Ba2LaTaO6 in P4/mmm was studied in PW91 (remark: doubtful: it includes the strain energy of another functional's geometry), where its heat of formation equals -3.0 eV atom⁻¹.

Within SevenNet-0 (machine-learned potential), tetragonal Hf<sub>3</sub>S<sub>8</sub>Zr in P-42m is found to have a heat of formation of -1.4 eV atom⁻¹.

hexagonal Cr<sub>2</sub>Ni<sub>12</sub>P<sub>7</sub> in P-6 was studied in PBE, where its heat of formation equals -0.5 eV atom⁻¹.

tetragonal K<sub>2</sub>NbO<sub>6</sub>Ta in P4/mmm was studied in PBE, where its heat of formation equals -2.6 eV atom⁻¹.

hexagonal Ag<sub>2</sub>AsBiSr<sub>2</sub> in P-6m2 was studied in PET-MAD-S 1.6 (machine-learned potential), where its heat of formation equals -0.8 eV atom⁻¹.

Within r2SCAN, tetragonal GeO<sub>4</sub>Zr in P4/nbm is found to have a heat of formation of -2.8 eV atom⁻¹.

Within PBE+U, tetragonal F<sub>6</sub>MnNaRb<sub>2</sub> in I4/mmm is found to have a heat of formation of -3.0 eV atom⁻¹.

orthorhombic HfNb<sub>3</sub>O<sub>8</sub> in Immm was studied in PBEsol, where its heat of formation equals -2.8 eV atom⁻¹.

Within PBE, monoclinic CoMn in C2/m is found to have a heat of formation of 0.1 eV atom⁻¹.

tetragonal Cd<sub>3</sub>S<sub>2</sub>Te in I-4m2 was studied in PET-OMAD-S (machine-learned potential), where its heat of formation equals -0.5 eV atom⁻¹.

In7PAs5Sb in R3m was studied in LDA, where its heat of formation equals -0.2 eV atom⁻¹.

Within LDA, CrFeAs2 in P-3m1 (remark: doubtful: it includes the strain energy of another functional's geometry) is found to have a heat of formation of -0.1 eV atom⁻¹.

YTiO3 in Pm-3m was studied in PBE, where its heat of formation equals -3.0 eV atom⁻¹.

Within PBEsol, rhombohedral GaInS<sub>3</sub> in R3c is found to have a heat of formation of -0.6 eV atom⁻¹.

Within PBE, monoclinic O<sub>8</sub>Si<sub>3</sub>Sn in C2 (remark: doubtful: it includes the strain energy of another functional's geometry) is found to have a heat of formation of -2.4 eV atom⁻¹.

Within PBEsol, spinel CdCr<sub>2</sub>O<sub>4</sub> (ferromagnetic) is found to have a heat of formation of -1.8 eV atom⁻¹.

monoclinic Nb<sub>2</sub>P<sub>3</sub>Ta in Cm was studied in LAK (remark: doubtful: it includes the strain energy of another functional's geometry), where its heat of formation equals -1.0 eV atom⁻¹.

Within PET-OMat-S (machine-learned potential), rhombohedral Ru<sub>4</sub>SiSn<sub>3</sub> in R3 is found to have a heat of formation of -0.1 eV atom⁻¹.

Within PBEsol, trigonal HfN<sub>6</sub>Ti<sub>5</sub> in P-31m (remark: doubtful: it includes the strain energy of another functional's geometry) is found to have a heat of formation of -1.9 eV atom⁻¹.

monoclinic CrO<sub>2</sub>Pt in C2/m was studied in PBEsol, where its heat of formation equals -1.4 eV atom⁻¹.

monoclinic Ca<sub>3</sub>Cu<sub>2</sub>O<sub>6</sub>Zn in P2/m was studied in PBE+D3(BJ) (remark: doubtful: it includes the strain energy of another functional's geometry), where its heat of formation equals -1.9 eV atom⁻¹.

Within PBE, Pb2Zn2SeTe3 in R3m is found to have a heat of formation of -0.4 eV atom⁻¹.

orthorhombic AlN<sub>2</sub>Sc in Pna2<sub>1</sub> was studied in r2SCAN, where its heat of formation equals -1.7 eV atom⁻¹.

monoclinic Ge<sub>2</sub>Hf<sub>3</sub>O<sub>12</sub>Si in P2 was studied in PBE, where its heat of formation equals -2.6 eV atom⁻¹.